The vacancy-mediated Au self-diffusion jump in AuAl (space group #11) (jump between equivalent 2e Au sites (nearest neighbor Al at 2.61 Å), distance 3.43 Å, vector (0, -1, 0) in fractional coordinates, β = 92°) was studied in RPBE (remark: not checked against measurements; may depend on the cell's size), where its forward hop barrier equals 1.23 eV.

The jump of one solute Hf atom into a neighboring Ag vacancy in Ag (space group Fm-3m) (2.9 Å jump with fractional vector 0, 0.5, 0.5) was studied in DFT-r2SCAN (remark: not checked against measurements), where its forward hop barrier equals 0.66 eV.

Within DFT-PBEsol, the impurity-diffusion jump of one ruthenium atom into a neighboring copper vacancy in Cu (space group #225) (migration path of 2.53 Å, initial-to-final site vector (0, 0.5, 0.5) in crystal coordinates) (remark: not checked against measurements; not relaxed in its magnetic state) is found to have a forward hop barrier of 1.10 eV.

The impurity-diffusion jump of one magnesium atom into a neighboring aluminum vacancy in Al (space group #225) (migration path of 2.83 Å, initial-to-final site vector (0, 0.5, 0.5) in crystal coordinates) was studied in RPBE (remark: not checked against measurements), where its forward hop barrier equals 0.43 eV.

Within DFT-r2SCAN, the impurity-diffusion jump of one indium atom into a neighboring gold vacancy in Au (space group #225) (migration path of 2.92 Å, initial-to-final site vector (0, 0.5, 0.5) in crystal coordinates) (remark: not checked against measurements) is found to have a forward hop barrier of 0.36 eV.

Within RPBE, the impurity-diffusion jump of one copper atom into a neighboring ruthenium vacancy in Ru (space group #194) (migration path of 2.7 Å, initial-to-final site vector (1, 1, 0) in crystal coordinates) (remark: not checked against measurements) is found to have a forward hop barrier of 1.08 eV.

Within DFT-r2SCAN, the impurity-diffusion jump of one indium atom into a neighboring iridium vacancy in Ir (space group #225) (migration path of 2.72 Å, initial-to-final site vector (0, 0.5, 0.5) in crystal coordinates) (remark: not checked against measurements) is found to have a forward hop barrier of 0.72 eV.

The vacancy-mediated Al self-diffusion jump in Re₂Al (space group #139) (migration path of 4.22 Å, initial-to-final site vector (-1, 1, 0) in crystal coordinates) was studied in RPBE (remark: not checked against measurements), where its forward hop barrier equals 7.55 eV.

Within DFT-PBEsol, the vacancy-mediated Si self-diffusion jump in Ni₃Si (space group #221) (migration path of 3.46 Å, initial-to-final site vector (1, 0, 0) in crystal coordinates) (remark: not checked against measurements; not relaxed in its magnetic state) is found to have a forward hop barrier of 3.06 eV.

The impurity-diffusion jump of one silicon atom into a neighboring rhodium vacancy in Rh (space group #225) (migration path of 2.69 Å, initial-to-final site vector (0, 0.5, 0.5) in crystal coordinates) was studied in RPBE (remark: not checked against measurements), where its forward hop barrier equals 0.43 eV.

Within RPBE, the vacancy-mediated Al self-diffusion jump in Os₂Al₃ (space group #139) (2.68 Å hop from the Al 4e site to a symmetry-equivalent site, Δr = (-0.5, -0.5, 0.11) in fractional coordinates) (remark: not checked against measurements) is found to have a forward hop barrier of 0.87 eV.